Calculated properties

- gas-phase dissociative ionization e⁻ + V(O)Me3 → V(O)Me2⁺ + CH3 + 2 e⁻: PBE0-D3(BJ)//ωB97X-D3(BJ) (remark: not checked against measurements) thermochemical threshold energy at 0 K 10.48 eV
- H-covered InP(001), 2×2 reconstructed, reaction GaCH3(g) + H* → GaH(CH3)* (insertion in a surface bond) at a surface P atom, a single H on every dimer, surface cell of 1.39 nm²: transition-state theory on r²SCAN+rVV10 (remark: not checked against measurements) log10 of the rate of crossing the barrier in s⁻¹ (from the gas at 1 Torr, per free site, 700 °C) 4.6, log10 of the rate constant of crossing the barrier in s⁻¹ (from the adsorbed state, 400 °C) 10.4, log10 of the rate constant of crossing the barrier in s⁻¹ (from the adsorbed state, 550 °C) 10.8, log10 of the rate constant of crossing the barrier in s⁻¹ (from the adsorbed state, 700 °C) 11.1
- first intermediate (IM1) in the aqueous reaction of the H2PO4⁻ ion with Si(NHSiH3)2(OH)-NHSiH3 (silicon nitride cluster model, Si-N cleavage), 3 further explicit waters, etchant at 1 mol/L, associative path; at this point: adduct: B3LYP-D4/C-PCM Si-N distance (bond to the leaving group) 1.758 Å
- one Ir atom on free-standing monolayer 1T-PtSe2 with one Pt vacancy, where it lands from below: r²SCAN+rVV10 Bader charge of Ir 0.20 e, Hirshfeld moment of Ir 0.12 μB, net spin moment 1 μB, shortest Ir-Se distance 2.38 Å
- self-trapped-hole peroxide state (q = +2) in a-In-Ga-Zn-O with In:Ga:Zn = 1:3:6, on atoms within a few Å of an O site at the top of the valence band, originally bonded to Ga at 1.87 Å, Zn at 1.94 Å, Zn at 1.95 Å, Zn at 2.24 Å, Fermi level at the conduction band minimum, against the perfect film: HISS (remark: a learned potential made the glass; not checked against measurements, and a related check on crystals missed; one site in one model) formation energy (charge +2) 4.56 eV
- D019 ZrNi3, crystal structure from r2SCAN: PBEsol + Boltzmann transport with a constant relaxation time (remark: the same calculation in r2SCAN missed its lab check on Hall coefficients for a constant mean free path; a component's sign depends on the scattering that is assumed; so anisotropic that a polycrystal's value can lie far from the mean) ordinary weak-field Hall coefficient at 295 K (negative if electron-like) (field along a) 14.9 ×10⁻¹⁰ m³/C, ordinary weak-field Hall coefficient at 295 K (negative if electron-like) (field along c) 44.6 ×10⁻¹⁰ m³/C, ordinary weak-field Hall coefficient at 295 K (negative if electron-like) (averaged over directions) 24.8 ×10⁻¹⁰ m³/C
- SiFCl2 + H⁺ + 2e⁻ channel in the electron ionization of gas-phase SiHFCl2: CCSD(T)//ωB97X-D3(BJ) (remark: not checked against measurements) thermochemical threshold energy at 0 K 17.65 eV
- amorphous Si2N2O, reaction Si-O + NH3 → Si-NH2 + H-O of one molecule with one Si-O bond, at one 1.64 Å bond picked as typical, with the attacked Si bonded to 1 O and 3 N, and the leaving O to 2 Si at an angle of 114° to the bond: transition-state theory on r²SCAN+rVV10 (remark: not checked against measurements; a learned potential made the glass; other bonds change too; the attacked bond doesn't fully break; no tunnelling or back reaction) log10 of the rate per bond in s⁻¹ (in equilibrium with the gas at 1 bar, 400 °C) -16.8, log10 of the rate per bond in s⁻¹ (in equilibrium with the gas at 1 bar, 900 °C) -7.4
- glassy HfSiO4, one He atom: transition-state theory on PBE0-D3(BJ) on r²SCAN+rVV10 geometries (remark: not checked against measurements; a learned potential made the glass; uncertain by an order of magnitude or more; a real film may be far more permeable) log10 of the permeability in mol/(m s Pa) (dilute gas, 25 °C, median over 5 cells) -22.2, log10 of the permeability in mol/(m s Pa) (dilute gas, 200 °C, median over 5 cells) -18.9, log10 of the permeability in mol/(m s Pa) (dilute gas, 400 °C, median over 5 cells) -17.2, log10 of the permeability in mol/(m s Pa) (dilute gas, 900 °C, median over 5 cells) -15.5
- Al(CH3CH(CH2)CH3)Cp adsorbed on Al-terminated Al3Ti(110): r²SCAN+rVV10//rev-vdW-DF2 (remark: the same calculation in rev-vdW-DF2 missed its lab check; some starts fell apart, so it may be short-lived) formation energy (against Al(s), CH4(g) and H2(g)) 8.04 eV
- cubic GaAs (gallium arsenide) (space group F-43m, no. 216), Cd on Ga's site at the intrinsic stacking fault on (111), q = -1, with respect to the same defect in the bulk on the polar fault's low-energy side: HSE06 on r²SCAN geometries (VASP) (remark: not checked against measurements; uncertain by about 0.005 eV from the potential step across the fault) site energy (0.4 Å from the fault's middle towards the cation face, in hexagonal stacking) -0.034 eV, site energy (2.9 Å from the fault's middle towards the anion face, in hexagonal stacking) -0.025 eV
- exit-channel complex of the gas-phase MoO2Cl2 + SiCl3 → MoO2Cl + SiCl4 abstraction, calculated as a doublet: ωB97X-D3(BJ) entropy at 298 K and 1 bar relative to the separated reactants -154.2 J/(mol K), total Hirshfeld charge on the first reactant's atoms -0.28 e, net spin population on the first reactant's atoms 0.97
- Si adatom on Si-terminated fluorite NiSi2(111), lowest-energy termination, no surface reconstruction: DFT (PBEsol) (remark: not checked against measurements; which defect holds an off-stoichiometry is unsure; this ideal face wouldn't be stable in equilibrium) effective formation energy (against the bulk, stoichiometric crystal at 300 °C) -0.17 eV
- gaseous TMCTS, name: 2,4,6,8-tetramethylcyclotetrasiloxane: r²SCAN-D4//ωB97X-D3(BJ) adiabatic ionization energy 9.08 eV
- amorphous indium zinc oxide with an atomic In:Zn ratio of 1:5, Zn atom (bonded to 4 O at 1.92 to 2.12 Å) (the lower in coupling of 2 such), no defects, quench #1: r²SCAN with semicore states (remark: such values missed their lab check; a learned potential made the glass; the sign means little, as η is near 1) quadrupole coupling C_Q of ⁶⁷Zn -19.9 MHz
- interstitial H at the Σ7 (321)[-111] symmetric tilt grain boundary in CsCl-type NiAl, 3.26 solute atoms per nm²: r2SCAN meta-GGA shortest H-Ni distance 1.67 Å, shortest H-Al distance 1.98 Å, expansion normal to the boundary, relative to the clean one 0.11 Å
- alpha-quartz SiO2, As atom occupying an O lattice site (AsO), N↑ − N↓ equivalent to 0 μB at q = +3 and 1 μB at q = +2: r2SCAN meta-GGA (remark: it has rearranged away from the named sites; an unsure charge correction; a lower state was found; such values missed their lab check) relaxation energy (charge +3, from the geometry of charge +2) 1.47 eV, Huang Rhys factor (charge +3, from the geometry of charge +2) 45, effective phonon energy (charge +3, along the +3/+2 configuration coordinate) 27 meV, relaxation energy (charge +2, from the geometry of charge +3) 2.01 eV, Huang Rhys factor (charge +2, from the geometry of charge +3) 92, effective phonon energy (charge +2, along the +3/+2 configuration coordinate) 19 meV
- gaseous iPrNH2⁺, doublet, cation of: isopropylamine: ωB97X-D3(BJ) Hirshfeld spin population on the NH2 group 0.74
- reaction Mo(CH2CHCH2)Cp(CO)2* → Mo(CH2CHCH2)Cp(CO)* + CO* on Mo(110) precovered with 4.6 H per nm², supercell area of 1.75 nm²: r²SCAN+rVV10//rev-vdW-DF2 (remark: the same calculation in rev-vdW-DF2 missed its lab check on clean surfaces' barriers; a bond is so stretched that an adsorbate may be little more than its pieces; an adsorbed state may be short-lived) activation barrier from the adsorbed reactant 0.32 eV
- SrCl + Cl⁺ + 2e⁻ channel in the electron ionization of gas-phase SrCl2: r²SCAN-D4//ωB97X-D3(BJ) (remark: not checked against measurements) thermochemical threshold energy at 0 K 17.93 eV
- amorphous In-Ga-Zn-O (In:Ga:Zn = 1:2:1), Zn atom (neighbours O at 1.92, 1.95, 2.11 and 2.34 Å; H at 1.78 Å; nearest metal In at 3.22 Å; 1.78 Å from the defect) at interstitial H (charge 0; as H on metal; nearest metals Zn at 1.8 Å, Ga at 2.5 Å, Ga at 2.9 Å, Ga at 3.0 Å and Ga at 3.1 Å): LAK on r²SCAN geometries (remark: a learned potential made the glass; the isotropic part lacks core polarization; this form is never the stable one in HSE06) isotropic ⁶⁷Zn hyperfine coupling -24.2 MHz, principal ⁶⁷Zn hyperfine value (smallest in size) -5.1 MHz, principal ⁶⁷Zn hyperfine value (middle in size) -32.9 MHz, principal ⁶⁷Zn hyperfine value (largest in size) -34.8 MHz
- the gas-phase dissociative electron attachment e⁻ + Ni(MeCp)(allyl) → Ni(allyl) + MeCp⁻: ωB97M-V//ωB97X-D3(BJ) (remark: not checked against measurements) thermochemical threshold energy at 0 K 2.09 eV
- cubic Ir (space group Fm-3m, no. 225), coherent twin boundary on (111): RPBE on r²SCAN geometries (remark: not checked against measurements) fault energy 167 mJ/m²
- hexagonal GaN, Ga-site vacancy paired with a Sn atom occupying a Ga lattice site (VGa–SnGa), charge -1, spin 1/2, about C1 symmetry, nucleus: N with 3 Ga at 1.92 to 1.93 Å, with the most spin: HSE06 hybrid DFT isotropic ¹⁴N hyperfine coupling a 38.2 MHz, axial ¹⁴N hyperfine coupling b (A∥ = a + 2b) 39.1 MHz, quadrupole coupling eQVzz/h of ¹⁴N 4.19 MHz, field-gradient asymmetry η 0.02, net spin on the atom (in its Voronoi cell) 0.860 electrons, net s spin on the atom (in its PAW sphere) 0.024 electrons
- K + Pd system (two neutral atoms in free space), unrestricted formalism, lowest electronic state obtained: scalar-relativistic r²SCAN expectation value of S² (2 Å apart) 0.75, expectation value of S² (2.2 Å apart) 0.76
- R3m-structured InGaZnO4 with 7.7×10²⁰ Ge atoms per cubic centimeter in place of 6.25% of its In atoms, crystal with separate Ga and Zn layers, neutral dopants in a periodic supercell, undoped r2SCAN lattice parameters, without SOC: r2SCAN meta-GGA (remark: the same calculation in HSE06 missed its lab check) Fermi level above the valence band edge 2.638 eV, rise of the absorption edge 0.897 eV, optical effective mass of the electrons 0.396 m_e, unscreened plasma energy 1.63 eV
- cubic HfN (hafnium nitride) (space group Fm-3m, no. 225), slip by 1/6[-1-12] on (111): PBEsol on r²SCAN geometries (remark: not checked against measurements) unstable stacking fault energy (relaxed only along the normal) 1572 mJ/m², fault energy after the whole slip (relaxed only along the normal) 1040 mJ/m²
- O vacancy near the interface of orthorhombic Hf0.5Zr0.5O2(100) on amorphous SiO2, 5.7 Å into orthorhombic Hf0.5Zr0.5O2 from interface 2, site bonded to 2 Hf + 1 Zr: HISS (remark: one site in one model; the defect moves or rebonds away from this site; the same calculation in HSE06 missed its lab check) transition level above valence band of orthorhombic Hf0.5Zr0.5O2 (+2/0) 5.27 eV
- reaction Cu(acac)* → Cu* + acac* on Al-terminated θ-CuAl2(001), acac: acetylacetonate: RPBE//rev-vdW-DF2 (remark: this method puts whole depositions too far uphill; the surface itself rearranges) reaction energy (each species adsorbed separately) -0.21 eV
- non-crystalline InGaZnO4, O atom (bonded to 1 In, 1 Ga and 2 Zn at 1.92 to 2.18 Å), no defects, quench #8: r2SCAN meta-GGA (remark: such values missed their lab check; a learned potential made the glass) quadrupole coupling C_Q of ¹⁷O 3.22 MHz, field-gradient asymmetry η 0.29
- B + Ta system (two neutral atoms in free space), zero of energy at infinitely separated atoms, lowest electronic state obtained: scalar-relativistic CCSD(T) (remark: not checked against measurements) interaction energy (0.5 Å apart) 568.7 eV, interaction energy (0.6 Å apart) 319.3 eV
- Si0.5Ge0.5(100)-(2×1), with one H on each dimer atom, after adsorbing 0.8 HCl per nm², 1.23 nm² cell: r²SCAN+rVV10 (remark: a rebuilt layer, which a real surface needn't reach; one random arrangement of the alloy) number of broken back bonds in the cell 1